With RPBE//rev-vdW-DF2, we obtain for the reaction SiF3N(CH3)2* → SiF2N(CH3)2* + F* on Si-terminated ZrSi2(021) (axes c < a < b) (remark: the reactant is unbound in this method, so this means little) an energy barrier for the surface reaction from the adsorbed initial state of 0.69 eV.
Calculations on Si-doped diamond (Fd-3m) with [Si] = 2.8×10²¹ cm⁻³ (1.56 at.% on C sites) (neutral dopants in a periodic supercell, undoped r2SCAN lattice parameters, without SOC) with r²SCAN (remark: not checked against measurements) yield a VBM shift upon doping, with host-core alignment of 0.124 eV, an unfolded weight at the valence band edge E_v of 94 %, a Si-projected weight of the valence-band edge of 3.3 %, a shift of the conduction band minimum on doping, referenced to the host atomic cores of -0.043 eV, a conduction-band-edge spectral weight after doping of 97 % and a proportion of the CBM wavefunction residing on Si of 4.0 %.
Calculations on an O dangling bond (backed by one Si) with added H near the interface of SiO2 on Si(001) under 1.5% biaxial tension (5.4 Å into the a-SiO2 from interface 1) with HSE (remark: one site in one model; a lower structure may be missing; this method missed its lab check) yield a H binding energy (positive if bound) relative to interstitial H 5.2 Å into amorphous SiO2, Fermi level at the VBM of Si of 3.50 eV, an energy gained by binding H, relative to interstitial H 5.2 Å into a-SiO2, for E_F at the centre of the Si gap of 3.50 eV and a binding energy of H relative to an interstitial H 5.2 Å into the amorphous SiO2, E_F at the conduction-band minimum of Si (positive = bound) of 3.50 eV.
Calculations on a Ga atom (bonded to 5 O at 1.85 to 2.15 Å) in amorphous InGaZnO_x (In/Ga/Zn molar ratio 3/2/1) (sample 6, generated by quenching, no defect introduced) with LAK on r2SCAN geometries (remark: such values missed their lab check; a learned potential made the glass) yield a ⁷¹Ga quadrupole coupling constant (C_Q) of -5.7 MHz.
With r2SCAN on HSE06 geometries, we obtain for the sulfur-vacancy pair (S_{N}–V_{N}) in GaN (charge +1, spin 1/2, about C1 symmetry, nucleus: N with 4 Ga at 1.93 to 1.95 Å, 1.93 Å from the atom with the most spin) (remark: in a test radical the isotropic part was over 25% off the all-electron value) an isotropic hyperfine parameter A_iso of ¹⁴N of 25.9 MHz and an axial part b of the ¹⁴N hyperfine interaction (A∥ = a_iso + 2b) of 3.01 MHz.
Calculations on Rh impurity in TiSi2 (Cmcm) (chemical-potential range limited by precipitation of the pure elements or by vacancies forming spontaneously, without other compounds as competing phases) with PBEsol on r2SCAN geometries (remark: not checked against measurements) yield an equilibrium interstitial diffusion activation energy Q in the Ti-rich limit, measured from its lowest-energy site of 5.31 eV and an equilibrium interstitial diffusion activation energy Q in the Si-rich limit, measured from its lowest-energy site of 4.30 eV.
Calculations on an O atom (bonded to 2 In and 2 Zn; 3.68 Å from the defect) at interstitial H (charge -1; as a hydroxyl; nearest metals Zn at 2.2 Å, Zn at 2.4 Å, Zn at 2.5 Å, Zn at 2.5 Å and Zn at 2.6 Å) in indium zinc oxide (amorphous, 1 In per 2 Zn) with LAK on r2SCAN geometries (remark: such values missed their lab check; a learned potential made the glass; it may ionize in a larger cell; metals trap two of the electrons, and in HSE06 such forms are almost never as stable as charge +1; includes a lasting rearrangement of the glass) yield a ¹⁷O C_Q of -1.81 MHz.
With PBE0-D3(BJ)//ωB97X-D3(BJ), we obtain for the product complex of the gas-phase ligand exchange Pt(CH3)3Cp + Al(CH3)3 → Pt(CH3)4 + Al(CH3)2Cp (singlet) (remark: not checked against measurements) a relative enthalpy ΔH at 298 K (isolated reactants taken as zero) of -32.4 kJ mol⁻¹.
With HSE06 ΔSCF on r2SCAN+rVV10 geometries, we obtain for a C atom (in C11H20O2; bonded to H and 2 C) of reacted 2,2,6,6-tetramethyl-3,5-heptanedione (enol) (turned into C12H23O2 (with CH3 from the slab, on Si)) on amorphous SiO2 with 2.1 OSiMe3 and 2.1 OH per nm² (coverage 0.69 per nm²) (remark: not checked against measurements; one small patch, and a learned potential made the glass; the surface is metastable, as it has a lower form; other products may be lower) a core-level C 1s binding-energy shift (relative to C bonded to H and 2 C in gaseous Hthd) of -1.28 eV.
With HSE06 ΔSCF on r2SCAN+rVV10 geometries, we obtain for a surface O atom (bonded to 2 Zr, and to Al of the adsorbate; level with the adsorbate-free surface's top heavy atom) beside intact adsorbed AlMe2Cl on pristine (-111) facet of m-ZrO2 (θ = 0.75 nm⁻²) (remark: its lab check passed, but had no case like this) an O 1s BE (vs. E_vac of the adsorbate-free surface, one-point calibration to experiment) of 535.11 eV and an O 1s BE shift from the substrate signal of -0.07 eV.
With r2SCAN+rVV10, we obtain for the ligand transfer F* + CCl4 → Cl* + CFCl3, which hands Cl to a top Zn atom (originally bonded to 5 F) on ZnF2(110) (1.65 nm² supercell) a length of the newly formed Cl-Zn bond in the product of 2.54 Å.
With RPBE//rev-vdW-DF2, we obtain for AlCpI2 adsorbed on Al/Cu-terminated θ-CuAl2(101) (remark: the same calculation in rev-vdW-DF2 missed its lab check) an adsorbate binding energy (negative = attractive) of -0.60 eV and a reaction energy to form it from solid aluminum and gaseous CH4, HI and H2 of 4.02 eV.